First-principles data

r2SCAN meta-GGA gives an O atom (bonded to 3 In and 1 Zn; 2.83 Å from the defect) at interstitial H (charge -1; as a hydroxyl; nearest metals Zn at 2.4 Å, In at 2.6 Å, In at 2.6 Å, In at 3.0 Å and In at 3.0 Å) in amorphous InGaZnO_x (In/Ga/Zn molar ratio 4/2/3) (remark: not checked against measurements; a learned potential made the glass; it may ionize in a larger cell; metals trap two of the electrons, and in HSE06 such forms are almost never as stable as charge +1; includes a lasting rearrangement of the glass; without the cell's charged background, about 0.2 eV higher per unit of positive charge; with the core hole its sign may differ) an O 1s binding energy shift in the initial-state approximation, relative to the O mean in the pristine film of -0.20 eV and an initial-state O 1s core-level binding energy shift relative to the same atom in the defect-free structure of -0.30 eV.
r2SCAN meta-GGA predicts that an O atom (bonded to 2 In, 1 Ga and 1 Zn; 2.62 Å from the defect) at an O vacancy holding one H (charge -1; as H on metal; the missing O was bonded to 2 In and 1 Zn; nearest metals In at 1.9 Å, In at 2.0 Å, In at 2.6 Å, Ga at 3.2 Å and Ga at 3.3 Å) in amorphous phase of InGaZnO4 (270 K/ps quench) (remark: not checked against measurements; a learned potential made the glass; metals trap two of the electrons, and in HSE06 such forms are almost never as stable as charge +1; includes a lasting rearrangement of the glass; without the cell's charged background, about 0.2 eV higher per unit of positive charge; with the core hole its sign may differ) has an O 1s binding energy shift in the initial-state approximation, relative to the O mean in the pristine film of 0.40 eV and an initial-state O 1s core-level binding energy shift relative to the same atom in the defect-free structure of 0.47 eV.
r2SCAN meta-GGA gives an O atom (bonded to 1 In, 1 Ga and 2 Zn; to 1 In, 1 Ga and 1 Zn without the defect; 2.76 Å from the defect) at interstitial H (charge -1; as H on metal; nearest metals Zn at 1.7 Å, In at 2.0 Å, Zn at 2.5 Å, Ga at 3.1 Å and Zn at 3.1 Å) in amorphous InGaZnO_x (In/Ga/Zn molar ratio 1/1/2) (remark: not checked against measurements; a learned potential made the glass; usually not the lowest form at this charge; without the cell's charged background, about 0.2 eV higher per unit of positive charge; with the core hole its sign may differ) an O 1s binding energy shift in the initial-state approximation, relative to the O mean in the pristine film of 0.01 eV and an initial-state O 1s core-level binding energy shift relative to the same atom in the defect-free structure of -0.12 eV.
r2SCAN meta-GGA gives an O atom (bonded to 4 Zn; 3.13 Å from the defect) at interstitial H (charge -1; as a hydroxyl; nearest metals Zn at 2.2 Å, Zn at 2.4 Å, Zn at 2.4 Å, In at 2.6 Å and Zn at 2.7 Å) in In-Zn-O in the amorphous phase (In:Zn at. ratio 1:3) (remark: not checked against measurements; a learned potential made the glass; it may ionize in a larger cell; metals trap two of the electrons, and in HSE06 such forms are almost never as stable as charge +1; includes a lasting rearrangement of the glass; without the cell's charged background, about 0.2 eV higher per unit of positive charge; with the core hole its sign may differ) an O 1s binding energy shift in the initial-state approximation, relative to the O mean in the pristine film of -0.05 eV and an initial-state O 1s core-level binding energy shift relative to the same atom in the defect-free structure of 0.19 eV.
r2SCAN meta-GGA gives an O atom (bonded to 3 In; 3.46 Å from the defect) at an O vacancy holding two H (charge 0; as two H on metals; the missing O was bonded to 4 In; nearest metals In at 2.0 Å, In at 2.1 Å, In at 2.9 Å, In at 3.2 Å and In at 3.6 Å) in amorphous In2O3 (remark: not checked against measurements; a learned potential made the glass; the structure isn't a minimum in HSE06; with the core hole its sign may differ) an O 1s binding energy shift in the initial-state approximation, relative to the O mean in the pristine film of -0.40 eV and an initial-state O 1s core-level binding energy shift relative to the same atom in the defect-free structure of -0.47 eV.
r2SCAN meta-GGA predicts that an O atom (bonded to 3 In; 3.23 Å from the defect) at an O vacancy (charge +2; the missing O was bonded to 3 In; nearest metals In at 2.0 Å, In at 2.3 Å, In at 2.7 Å, In at 3.2 Å and In at 3.3 Å) in In-Zn-O in the amorphous phase (In:Zn at. ratio 5:1) (remark: not checked against measurements; a learned potential made the glass; without the cell's charged background, about 0.2 eV higher per unit of positive charge; with the core hole its sign may differ) has an O 1s binding energy shift in the initial-state approximation, relative to the O mean in the pristine film of -0.17 eV and an initial-state O 1s core-level binding energy shift relative to the same atom in the defect-free structure of 0.13 eV.
r2SCAN meta-GGA predicts that an O atom (bonded to 3 In; 3.94 Å from the defect) at an O vacancy holding one H (charge -1; as H on metal; the missing O was bonded to 3 In; nearest metals In at 2.0 Å, In at 2.0 Å, In at 2.2 Å, In at 3.3 Å and In at 3.8 Å) in In-Zn-O in the amorphous phase (In:Zn at. ratio 2:1) (remark: not checked against measurements; a learned potential made the glass; the structure isn't a minimum in HSE06; it may ionize in a larger cell; metals trap two of the electrons, and in HSE06 such forms are almost never as stable as charge +1; includes a lasting rearrangement of the glass; without the cell's charged background, about 0.2 eV higher per unit of positive charge; with the core hole its sign may differ) has an O 1s binding energy shift in the initial-state approximation, relative to the O mean in the pristine film of -0.42 eV and an initial-state O 1s core-level binding energy shift relative to the same atom in the defect-free structure of -0.09 eV.
r2SCAN meta-GGA gives an O atom (bonded to 3 In and 1 Zn; 2.95 Å from the defect) at an O vacancy holding two H (charge +2; as one H on metal and a hydroxyl; the missing O was bonded to 4 In; nearest metals In at 2.0 Å, In at 2.1 Å, In at 2.4 Å, In at 2.6 Å and In at 3.5 Å) in In-Zn-O in the amorphous phase (In:Zn at. ratio 1:1) (remark: not checked against measurements; a learned potential made the glass; without the cell's charged background, about 0.2 eV higher per unit of positive charge; with the core hole its sign may differ) an O 1s binding energy shift in the initial-state approximation, relative to the O mean in the pristine film of 0.38 eV and an initial-state O 1s core-level binding energy shift relative to the same atom in the defect-free structure of 0.03 eV.
r2SCAN meta-GGA predicts that an O atom (bonded to 2 In and 2 Ga; 3.92 Å from the defect) at interstitial H (charge +1; as a hydroxyl; nearest metals In at 2.4 Å, Ga at 2.6 Å, In at 2.7 Å, In at 2.9 Å and Ga at 3.2 Å) in amorphous In-Ga oxide (In:Ga = 3:1) (remark: not checked against measurements; a learned potential made the glass; without the cell's charged background, about 0.2 eV higher per unit of positive charge; with the core hole its sign may differ) has an O 1s binding energy shift in the initial-state approximation, relative to the O mean in the pristine film of 0.26 eV and an initial-state O 1s core-level binding energy shift relative to the same atom in the defect-free structure of 0.04 eV.
r2SCAN meta-GGA gives an O atom (bonded to 3 In; 3.54 Å from the defect) at an O vacancy holding one H (charge +1; as H on metal; the missing O was bonded to 4 In; nearest metals In at 1.9 Å, In at 2.3 Å, In at 2.3 Å, In at 2.4 Å and In at 3.8 Å) in amorphous In-Ga-Zn oxide (In:Ga:Zn = 5:1:6) (remark: not checked against measurements; a learned potential made the glass; without the cell's charged background, about 0.2 eV higher per unit of positive charge; with the core hole its sign may differ) an O 1s binding energy shift in the initial-state approximation, relative to the O mean in the pristine film of -0.27 eV and an initial-state O 1s core-level binding energy shift relative to the same atom in the defect-free structure of 0.09 eV.
r2SCAN meta-GGA predicts that an O atom (bonded to 3 In and 1 Zn; 2.56 Å from the defect) at interstitial H (charge -1; as a hydroxyl; nearest metals In at 2.5 Å, Zn at 2.7 Å, In at 2.7 Å, In at 2.8 Å and In at 3.1 Å) in amorphous In-Ga-Zn oxide (In:Ga:Zn = 3:1:1) (remark: not checked against measurements; a learned potential made the glass; it may ionize in a larger cell; metals trap two of the electrons, and in HSE06 such forms are almost never as stable as charge +1; includes a lasting rearrangement of the glass; without the cell's charged background, about 0.2 eV higher per unit of positive charge; with the core hole its sign may differ) has an O 1s binding energy shift in the initial-state approximation, relative to the O mean in the pristine film of -0.77 eV and an initial-state O 1s core-level binding energy shift relative to the same atom in the defect-free structure of -0.03 eV.
r2SCAN meta-GGA gives an O atom (bonded to 5 In; to 4 In without the defect; 3.07 Å from the defect) at an O vacancy (charge 0; the missing O was bonded to 3 In; nearest metals In at 1.3 Å, In at 1.9 Å, In at 2.5 Å, In at 3.6 Å and In at 3.6 Å) in amorphous In-Ga-Zn oxide (In:Ga:Zn = 10:1:1) (remark: not checked against measurements; a learned potential made the glass; includes a lasting rearrangement of the glass; with the core hole its sign may differ) an O 1s binding energy shift in the initial-state approximation, relative to the O mean in the pristine film of 0.08 eV and an initial-state O 1s core-level binding energy shift relative to the same atom in the defect-free structure of 0.22 eV.